formula & space group & system & functional & result \\
\hline
NbMoN2 & P3m1 & - & optB88-vdW & DOS within ~0.4 eV of EF 0.337 states/eV per atom \\
RhB & P63/mmc & S_B, 1 in 16 & GGA-PBE & DOS within ~0.4 eV of EF 0.224 states/eV per atom \\
hexagonal MoP(11-20) slab & - & 6.4 Å film & MACE-MPA-0 (machine-learned potential) & surface formation energy 2.3 J/m2 \\
6H-PbI2 & - & Te_I (site 3 of 6), 1 in 24 & r²SCAN & net μ_spin per cell 1 Bohr magnetons; largest single-site spin moment (m_max) 0.284 Bohr magnetons \\